## orthorhombic MgZnO2 (Pmc2₁) doped with Hf at 3.12% of the Mg sites, i.e. 6.6×10²⁰ Hf per cm³, ordered alloy phase, periodic dopants in the neutral charge state, undoped r2SCAN lattice vectors, spin-orbit effects omitted
TASK on r²SCAN geometries results
remark: not checked against measurements
average energy above the valence band maximum of the Hf d level in the conduction band: 6.35 eV
lower edge of the Hf d level in the conduction band relative to the VBM: 5.99 eV
top of the Hf d states in the conduction band, measured from the valence band maximum: 7.35 eV
occupied fraction of the conduction-band hafnium d level: 0.0 %
Hf contribution to the Hf d-derived level in the conduction band: 56 %

## α-Ga2O3 (R-3c) containing 1.3×10²¹ cm⁻³ substitutional Hf on Ga sites (3.12% site fraction), neutral dopants on a regular lattice, r2SCAN cell of the dopant-free crystal, SOC off
HSE06 on r²SCAN geometries results
remark: not checked against measurements
average energy above the valence band maximum of the Hf d level in the conduction band: 7.37 eV
lower edge of the Hf d level in the conduction band relative to the VBM: 7.29 eV
top of the Hf d states in the conduction band, measured from the valence band maximum: 7.46 eV
occupied fraction of the conduction-band hafnium d level: 0.0 %
Hf contribution to the Hf d-derived level in the conduction band: 61 %